Computed values

Compound	Symmetry	System	Method	Remark	Result
monoclinic Rb$_2$Rh$_3$Te$_6$	C2/m	-	r2SCAN+rVV10	-	calculated density 6.05 g/cm³; formation energy with respect to competing phases 31 meV/atom; cohesive energy E$_c$ 3.71 eV per atom; N(E$_F$) 0.33 per eV per atom
hexagonal delafossite copper scandium oxide	-	-	full matrix elements in PBEsol, on HSE06's bands	-	hole mobility calculated with full matrix elements 4 cm2/V·s
monoclinic cobalt(III) phosphate (CoPO$_4$)	Cc	-	r2SCAN+U	without scattering by spins	lattice thermal conductivity along the a axis at 300 K from the Boltzmann transport equation with r2SCAN+U 1.17 W m⁻¹ K⁻¹; r2SCAN+U phonon thermal conductivity in the b direction at 300 K from the Boltzmann transport equation 1.16 W m⁻¹ K⁻¹; κ$_L$ along c at 300 K (r2SCAN+U, phonon BTE) 1.29 W m⁻¹ K⁻¹; phonon thermal conductivity κ$_{ph}$ in the direction where it is highest, from the Boltzmann equation with r2SCAN+U at 300 K 1.31 W m⁻¹ K⁻¹; orientation-averaged κ$_{ph}$ at 300 K with all elements monoisotopic (Boltzmann transport, r2SCAN with a Hubbard U correction) 1.19 W m⁻¹ K⁻¹
Mg4ZnSe5	R3m	-	AMSET without the carriers' screening of phonons (r2SCAN's bands fitted to HSE06's, with spin-orbit coupling)	-	POP share of the total hole scattering rate at 900 K (pure crystal) 90 %; best-to-worst-axis S²σ ratio at 900 K from AMSET, at the hole concentration that maximises the best-axis S²σ 6.3; peak thermoelectric power factor (PF) for holes along the most favorable axis calculated with AMSET at 900 K 5.1 μW/(cm K²); AMSET electrical conductivity at 900 K for a hole concentration of 10¹⁹ cm⁻³ 3 S/cm; μ$_p$ from AMSET at 900 K and 10¹⁹ holes/cm³ 2 cm2/V·s
Sc6Fe2Cd	Immm	(010) surface	r2SCAN	-	work function 2.9 eV
orthorhombic ordered Ag$_2$Se$_{2.5}$S$_{0.5}$(101) surface	Pmmn	-	r2SCAN	-	surface energy γ 0.2 J/m²
triclinic tin(II) hydroxychloride (Sn(OH)Cl)	P$\bar{1}$	-	r2SCAN+rVV10	-	calculated density 4.04 g/cm³; formation energy with respect to competing phases 22 meV/atom; cohesive energy E$_c$ 3.71 eV per atom
orthorhombic Mn$_3$As(010) surface	Cmcm	-	r2SCAN	-	surface energy γ 0.9 J/m²
orthorhombic Sr$_2$O(CN$_2$)	Ibam	-	HSE06	-	calculated VBM–CBM gap 4.3 eV
CuGaTeS	Cc	-	Boltzmann equation in r2SCAN	-	off-diagonal fraction κ$_{OD}$/κ$_L$ at 300 K (BTE, r2SCAN) 0.97 %; ratio of largest to smallest principal lattice thermal conductivity at 300 K from the phonon Boltzmann equation at the r²SCAN level 1.28; lowest principal lattice thermal conductivity at 300 K from the phonon Boltzmann equation with r2SCAN force constants 6.98 W m⁻¹ K⁻¹; average relative linewidth ⟨Γ/ω⟩ at 300 K from the r2SCAN phonon Boltzmann equation 1.87 %; κ$_l$,avg at T = 300 K (r²SCAN) 7.95 W m⁻¹ K⁻¹
BiInSe	Pnma	-	r2SCAN with spin-orbit coupling	-	signed inversion gap at the r2SCAN level (positive if normal, negative if inverted) 0.81 eV
orthorhombic Sc$_4$Sb$_3$Te	Cmmm	-	r2SCAN+rVV10	-	width of the spectral range with hyperbolic behavior 0.00 eV; C* value in CIELAB colour space 2; CIELAB L* 70.2; CIE a* -2; colour coordinate b* 1; minimum ħω_p over polarizations 3.46 eV